Calculated properties

monoclinic Rb2PaF7 (No. 15); r2SCAN meta-GGA; rigidity modulus 14 GPa; Young's modulus (Y) 37 GPa
triclinic ordered Hf0.875Zr0.125O2 (No. 1); r2SCAN meta-GGA; rigidity modulus 117 GPa; Young's modulus (Y) 298 GPa
orthorhombic La3Pd7Ge4 (No. 71); r2SCAN meta-GGA; rigidity modulus 38 GPa; Young's modulus (Y) 101 GPa
rhombohedral Y2Ir3Si (No. 166); r2SCAN meta-GGA; rigidity modulus 76 GPa; Young's modulus (Y) 201 GPa
triclinic CuHgMn2O6 (No. 2); r²SCAN+U; rigidity modulus 38 GPa; Young's modulus (Y) 107 GPa
triclinic Ti8O13 (No. 2); r²SCAN+U+rVV10; rigidity modulus 71 GPa; Young's modulus (Y) 190 GPa
neodymium hafnate pyrochlore; r2SCAN meta-GGA; rigidity modulus 100 GPa; Young's modulus (Y) 254 GPa
RbUO3 (Pm-3m); r²SCAN+rVV10; rigidity modulus 76 GPa; Young's modulus (Y) 195 GPa
hexagonal SmPdIn (No. 189); r2SCAN meta-GGA; rigidity modulus 24 GPa; Young's modulus (Y) 67 GPa
rhombohedral CaTi(BO3)2 (No. 148); r2SCAN meta-GGA; rigidity modulus 66 GPa; Young's modulus (Y) 169 GPa
cubic Sc6Mg2N (No. 225); r2SCAN meta-GGA; rigidity modulus 47 GPa; Young's modulus (Y) 114 GPa
BiZn2VO6 (Pnma); r2SCAN meta-GGA; rigidity modulus 38 GPa; Young's modulus (Y) 100 GPa
tetragonal ThMg4Rh2 (No. 136); r2SCAN meta-GGA; rigidity modulus 31 GPa; Young's modulus (Y) 82 GPa
hexagonal BaBi2O(BO3)2 (No. 176); r²SCAN+rVV10; rigidity modulus 28 GPa; Young's modulus (Y) 74 GPa
monoclinic Sc2ZrTe4 (No. 12); r2SCAN meta-GGA; rigidity modulus 32 GPa; Young's modulus (Y) 79 GPa
TlBa5I4 (I4/m); r2SCAN meta-GGA; rigidity modulus 9 GPa; Young's modulus (Y) 24 GPa
tetragonal LaRh3P (No. 99); r2SCAN meta-GGA; rigidity modulus 53 GPa; Young's modulus (Y) 142 GPa
monoclinic BiSc3Te3 (No. 11); r²SCAN+rVV10; rigidity modulus 27 GPa; Young's modulus (Y) 68 GPa
orthorhombic Sc2Mn3Fe (No. 63); r2SCAN meta-GGA; rigidity modulus 60 GPa; Young's modulus (Y) 142 GPa
hexagonal TmCo2Ga3 (No. 191); r2SCAN meta-GGA; rigidity modulus 67 GPa; Young's modulus (Y) 171 GPa
orthorhombic TmAcO3 (No. 62); r2SCAN meta-GGA; rigidity modulus 75 GPa; Young's modulus (Y) 192 GPa
LuMoC2 (Pnma); r2SCAN meta-GGA; rigidity modulus 120 GPa; Young's modulus (Y) 303 GPa
trigonal PbSiO4 (No. 152); r2SCAN meta-GGA; rigidity modulus 10 GPa; Young's modulus (Y) 26 GPa
trigonal ordered Ge0.125Si0.875O2 (No. 152); r2SCAN meta-GGA; rigidity modulus 41 GPa; Young's modulus (Y) 92 GPa
monoclinic Cs4Fe2O5 (No. 15); r²SCAN+U+rVV10; rigidity modulus 15 GPa; Young's modulus (Y) 40 GPa
chalcopyrite cadmium silicon arsenide (No. 122); r²SCAN+rVV10; rigidity modulus 34 GPa; Young's modulus (Y) 89 GPa
monoclinic AgMgInTe3 (No. 8); r2SCAN meta-GGA; rigidity modulus 13 GPa; Young's modulus (Y) 36 GPa
orthorhombic TbV2Fe10 (No. 71); r2SCAN meta-GGA; rigidity modulus 73 GPa; Young's modulus (Y) 185 GPa
magnesium oxide; r²SCAN+rVV10; rigidity modulus 138 GPa; Young's modulus (Y) 326 GPa [experiment: shear modulus 130 GPa (periclase, 298 K), Young's modulus 300 GPa (298 K)]
orthorhombic magnesium tellurite (No. 61); r2SCAN meta-GGA; rigidity modulus 32 GPa; Young's modulus (Y) 80 GPa
rhombohedral BiCuP2Se6 (No. 148); r²SCAN+rVV10; rigidity modulus 15 GPa; Young's modulus (Y) 38 GPa
triclinic CsSnSe3 (No. 2); r²SCAN+rVV10; rigidity modulus 8 GPa; Young's modulus (Y) 21 GPa